Computed values

Q: What does r2SCAN give for Sr7PbBi2O2 [I4/mmm] (no spin)?
A: The density is 5.87 g/cm³ and the cohesive energy is 3.83 eV/atom.

Q: What does r2SCAN give for a neutral N vacancy in Ca7Ge3N2 [Cmmm] (N-rich)?
A: The defect formation energy is 3.04 eV.

Task: estimate the HSE06 result for GdTa3O9 [P21/m].
Answer: theoretical least direct gap 5.05 eV and theoretical band gap with spin-orbit coupling 4.84 eV

Q: What does r²SCAN+rVV10 give for Li1 Sc2 Te4 Y1 [I4/mmm, #139]?
A: The net moment is 0.00 μB/atom.

Q: What does r²SCAN+U give for B2 Ni5 O10 Zr1 [Pmc21, #26]?
A: The shear modulus is 70 GPa and the Young's modulus is 185 GPa.

Task: estimate the the study of a defect (r²SCAN+rVV10, against HSE06's band edges) result for a Pt atom occupying a Ga lattice site (PtGa) in Cu1 Ga1 Se1 Te1 [I212121, #24].
Answer: defect's formation energy in mid-gap, under the growth that favours it 1.85 eV

Task: estimate the r2SCAN result for Ca2 O3 Zn1 [Cmc21, #36].
Answer: volume 14.7 Å³/atom

Q: What does r2SCAN give for Ag2 Ge1 S1 Se2 [Cmc21, #36]?
A: The electronic permittivity by r2SCAN is 8.58.

Task: estimate the r²SCAN+rVV10 result for Ag8 In7 Se8 Te8 Zr1 [C2, #5].
Answer: bulk modulus 47 GPa

Q: What does HSE06 give for Mg2 O4 Zr1 [P4122, #91]?
A: The net moment is 0.00 μB/atom.

Task: estimate the LDA result for As4 Ga2 Sr3 [C2/c, #15].
Answer: energy of formation -0.91 eV/atom

Q: What does r2SCAN give for Cu2 In2 S3 Se1 [C2, #5]?
A: The bulk modulus is 70 GPa.